Simulation summary

Calculations on Cs2KI3 (P-3m1) with G0W0+BSE yield a n_BSE(589 nm) of 1.732.
Calculations on GaAl2PAs2 (Imm2) with r2SCAN meta-GGA yield a V/N of 22.0 Å^3/atom.
With DFT (PBEsol), we obtain for KAgCl2 (R-3m) a formation energy of -1.15 eV/atom.
With HSE06 hybrid DFT, we obtain for Ba2Mg3Al (R-3m) a calculated electronic band gap of 0.00 eV.
With DFT (PBEsol), we obtain for SrPtSi3 (I4mm) a V/N of 18.2 Å^3/atom.
Calculations on MgGa4As4Se (R3m) with PET-OMAD-S+D3(BJ) (machine-learned potential) (remark: without LO-TO splitting) yield an ω_max(Γ) of 345 cm-1.
With r2SCAN meta-GGA, we obtain for Ag2LiRhH6 (Fm-3m) a CBM effective mass of 0.83 m₀.
Calculations on NbPt2 (Immm) (+2% uniaxial strain along [010]) with WC yield a DOS within ~0.2 eV of EF of 0.541 states/eV per atom and a mean Fermi velocity ⟨vF⟩ of 6.264 10⁵ m/s.
Calculations on Y2PdCuAl4 (Amm2) with HSE06 hybrid DFT yield a V/N of 18.5 Å^3/atom.
With WC, we obtain for ordered Sc0.5Al0.5N (P-4m2) (at 6 GPa) a V/N of 11.9 Å^3/atom.
Calculations on BaIr2Ru (R3m) with MVS yield a DOS within ~0.2 eV of EF of 1.166 states/eV per atom and a mean Fermi velocity ⟨vF⟩ of 2.637 10⁵ m/s.
Calculations on ordered PbS0.75Te0.25 (Amm2) with TPSS (remark: doubtful: it includes the strain energy of another functional's geometry) yield a formation energy of -0.50 eV/atom.
With DFT (PBEsol), we obtain for Ge3Sn3C2 (Cm) (remark: without LO-TO splitting) an ω_max(Γ) of 600 cm-1.
With HSE03, we obtain for Mn2IrGe (P4/mmm) a calculated electronic band gap of 0.00 eV.
Calculations on Al3B2N4Sb (R3m) with DFT (PBEsol) yield a DOS within ~0.2 eV of EF of 0.092 states/eV per atom.
With DD-RSH-CAM, we obtain for RbNaTeCl6 (P312) a calculated smallest valence-to-conduction band gap at the same k-point of 5.516 eV.